Simulation summary

[Au(C₂H₆NO)(H₂O)₂]²⁺ in aqueous solution, square planar, singlet, ligand bound by 1 alcohol O and 1 amine N; ligand, in any protonation state: ethanolamine | ωB97M-V/SMD//B3LYP-D4 with no outer waters | intrinsic atomic orbital charge on Au 1.45 e | intrinsic atomic orbital charge on the ethanolamine ligand 0.08 e | mean intrinsic atomic orbital charge per water ligand 0.24 e | intrinsic atomic orbital charge on the most positive H 0.466 e